{"compound": "amorphous HfO₂ with 6.7 OH per 100 Å² of surface", "system": "reaction O-H* + HfCl4 → O-HfCl3* + HCl at a full inhibitor layer of 1,3-dimethylimidazol-2-ylidene (bound by IMe + H* → C5H9N2*; 0.8 per nm²), 1.19 nm² supercell", "method": "HSE06-D3(BJ)//r²SCAN+rVV10", "remark": "not checked against measurements; from a constrained structure, not a true saddle; one patch of a glass that a learned potential made; the products lie above the transition state", "apparent barrier (transition state vs. separated reactants) [eV]": -2.02, "inhibitor-induced shift in transition-state energy (inhibited minus uninhibited surface, each at its best site) [eV]": -0.26}
{"compound": "TiN (100), bare", "system": "MoO2Cl2 adsorbed on a full inhibitor layer of butylamine (bound by BuNH2 → C4H10N* + ½ H2; 5.6 per nm²), less one molecule per cell,, 1.78 nm² supercell", "method": "optB88-vdW//r²SCAN+rVV10", "remark": "not checked against measurements", "molecular ΔE_ads (negative for binding) [eV]": -4.48}
{"compound": "methylated amorphous SiO₂ with 2.8 × 10¹⁴ Si-CH₃/cm² and 1.4 × 10¹⁴ OH/cm² (SiOCH model)", "system": "bis(ethylcyclopentadienyl)ruthenium adsorbed on a full inhibitor layer of (3-aminopropyl)triethoxysilane (bound by APTES + H* → SiC7H18NO2* + C2H6O; 0.7 per nm²), 1.45 nm² supercell", "method": "rev-vdW-DF2//r²SCAN+rVV10", "remark": "not checked against measurements; one patch of a glass that a learned potential made; the slab may have a lower form", "molecular ΔE_ads (negative for binding) [eV]": -0.75}
{"compound": "bare W(110)", "system": "reaction [C3H4F3S]* + Hf(NMe2)4 → NMe2* + [C3H4F3S]Hf(NMe2)3 (Hf(NMe2)4 = tetrakis(dimethylamido)hafnium) at a full inhibitor layer of CF3C2H4SH (bound by CF3C2H4SH → C3H4SF3* + ½ H2; 6.1 per nm²), less one molecule per cell,, 1.48 nm² cell, gas at 10 Pa", "method": "transition-state theory on optB88-vdW//r²SCAN+rVV10", "remark": "not checked against measurements; an inhibitor lifts off the surface, over an unknown barrier; from a constrained structure, not a true saddle; the reference layer relaxed to a lower form; with estimated vibrations", "lg(k/s⁻¹) for the reaction starting from the adsorbed state, 250 °C": -57.5}
{"compound": "bare Ru(0001) surface", "system": "reaction Hf(NMe2)4 → C8H23HfN4* + H* (by C-H scission; Hf(NMe2)4 = tetrakis(dimethylamido)hafnium) at a full inhibitor layer of octylphosphonic acid (bound by OctPO3H2 → PC8H18O3* + ½ H2; 5.7 per nm²), less one molecule per cell,, 1.57 nm² slab cell, gas phase at 10 Pa", "method": "transition-state theory on optB88-vdW//r²SCAN+rVV10", "remark": "not checked against measurements; from a constrained structure, not a true saddle; the reference layer relaxed to a lower form; with estimated vibrations", "lg(k/s⁻¹) for the reaction starting from the adsorbed state, 250 °C": -55.9}